surface reaction Ru(CH2CHCH2)(ads) + O(ads) → Ru(CH2CCH2)(ads) + OH(ads) on Ru(0001) by RPBE//rev-vdW-DF2 -> activation energy Ea (reference: reactants adsorbed separately) 2.21 eV